First-principles data

- zinc-blende AlAs (space group F-43m), -3% biaxial strain in the (001) plane: GFN1-xTB (tight binding) strain energy E_s 10.56 meV/atom, direction-averaged in-plane stress σ_ip (positive for tension) -2.723 GPa
- CaB4O7 (space group Cmcm), +1.2% biaxial strain in the (001) plane: HSE calculated electronic band gap 8.6 eV
- MgHg4S2Se3 (space group R3m): r²SCAN ΔH_f -0.5 eV per atom
- WRhPd₆ (space group P4/mmm): SevenNet-l3i5 (machine-learned potential) ΔH_f 0.0 eV per atom